Calculated properties

- hydroxylated (001) face of monoclinic-phase HfO2 with bridge-bonded OH at an areal density of 7.6 nm⁻², band of the antisymmetric Hf-O stretch of O bonded to three Hf (mixed with the skeletal bend at Hf bonded to Cl and four O; Hf-O stretch of O bonded to two Hf; the 2nd highest in wavenumber of 3 such; one mode per cell) at the reacting site after the step O-H* + (O)2HfCl2* → (O)3HfCl* + HCl (earlier: HfCl4 binds at O-H and loses Cl as HCl, then the grafted group loses Cl as HCl to another O-H; one surface proton had also moved), 1.1 nm² per periodic cell: rev-vdW-DF2 (remark: not checked against measurements; the product may have lower forms; less sure, as it couples to atoms that were held) out-of-plane IR intensity per cell 0.6 km/mol
- the second transition state in the aqueous cleavage of the Si-N bond of Si(NHSiH3)2(NH2)-NH2 (a cluster model of silicon nitride) by two HF, 3 further explicit waters, etchant at 1 mol/L, its parts already together, associative path; at this point: 2 H transfers: ωB97M-V/SMD//B3LYP-D4 Wiberg bond index of the Si–N bond to the leaving group 0.45, central Si atomic charge (IAO) 1.76 e, IAO atomic charge on the departing N atom -0.78 e
- orthorhombic (Pca2_1) Hf0.5Zr0.5O2(001) ferroelectric capacitor with W(110) electrodes at zero bias, 8 cation planes thick, ordered alloy, bcc W strained to fit the film, abrupt single-domain model, polarization counted from cubic fluorite, with Ta in place of the metal of the electrode's first plane at its top interface, polarized away from the top interface, planes counted from the interface that the polarization points away from: r2SCAN+rVV10 (remark: not checked against measurements) local density of states at the Fermi energy in cation plane 1 0.12 per eV per cation, local density of states at the Fermi energy in cation plane 2 0.0071 per eV per cation, local density of states at the Fermi energy in cation plane 3 0.00041 per eV per cation, local density of states at the Fermi energy in cation plane 4 3.4e-05 per eV per cation, local density of states at the Fermi energy in cation plane 5 4.9e-05 per eV per cation, local density of states at the Fermi energy in cation plane 6 0.00056 per eV per cation
- zinc blende ZnS, manganese interstitial defect: r2SCAN meta-GGA Bader charge on Mn for defect charge state q = +2 1.15 e, Bader charge on Mn for defect charge state q = +1 0.88 e, Bader charge on Mn for defect charge state q = 0 0.56 e